Computed values

crystal & space group & case & theory & remark & result \\
\hline
Au2Nb3 & I4/mmm, #139 & Cu substitutional on Au, 1 out of 10 & r²SCAN+SOC & - & substitution energy 0.53 eV \\
Al4Ni2HfY(010) slab & Amm2, #38 & film 6.1 angstroms in thickness & DFT (PBEsol) & - & surface energy σ 1.96 J m⁻² \\
CoFe5Si2 & P-4m2, #115 & Pt substitutional on Co, 1 out of 4 & DFT (PBEsol) & - & average DOS within approximately ±0.4 eV of the Fermi level 0.674 states/eV per atom; spin polarization near EF 14.47 %; net spin magnetic moment per cell 37.21 μ_B; maximum site-projected spin moment 2.599 μ_B \\
Ni8Y2SiGe & Immm, #71 & - & DFT (r2SCAN) & - & atomic volume 13.5 Å³/atom \\
ThOI2 & R3m & sheet, 4 layers & MACE-MPA-0+D3(BJ) (machine-learned potential) & - & cleavage energy Ecl 0.35 J m⁻² \\
IrLi2Si3(10-10) slab & P63/mmc, #194 & film 8.6 angstroms in thickness & vdW-DF2 & doubtful: it includes the strain energy of another functional's geometry & surface energy σ 0.75 J m⁻² \\
ZnPd2Sr & C2/m, #12 & neutral Pd antisite on the Sr site (20-fold site), pure-element reservoirs, 36-atom supercell & hybrid DFT (HSE06) & doubtful: it includes the strain energy of another functional's geometry & defect formation enthalpy ΔHf 0.91 eV \\
zeta-Ti4N3(11-20) slab & - & film 4.5 angstroms in thickness & DFT (r2SCAN) & - & surface energy σ 2.81 J m⁻² \\
SnZrSe4 & Pmn21, #31 & two-dimensional (2D) nanosheet, 1-layer & HSE06+D3(BJ) & doubtful: it includes the strain energy of another functional's geometry & E_form -0.78 eV atom⁻¹ \\
VHfO4(001) slab & P21/c, #14 & film 14.6 angstroms in thickness & hybrid DFT (HSE06) & - & conduction band minimum below the vacuum level 4.21 eV \\
W2ZrO8 & P-3m1, #164 & two-dimensional (2D) nanosheet, 1-layer & HSE06+D3(BJ) & - & E_vac − E_VBM 10.10 eV \\
BiSr2RbO5 & Immm, #71 & - & HISS+SOC & - & calculated smallest direct gap 3.850 eV \\
FeSrO2Cl & C2/m, #12 & - & DFT (PBEsol) & not the ground state & total magnetic moment per atom 0.78 μ_B/atom \\
ordered In0.6Al0.4P & C2, #5 & - & MACE-MPA-0+D3(BJ) (machine-learned potential) & - & Debye temperature derived from elastic moduli 358.6 K \\
VTi2O4(100) slab & Fdd2, #43 & film 11.8 angstroms in thickness & DFT (PBEsol) & - & workfunction 3.92 eV \\
CaSrSi(110) slab & F-43m, #216 & film 5.2 angstroms in thickness & MACE-MPA-0 (machine-learned potential) & - & surface energy σ 0.56 J m⁻² \\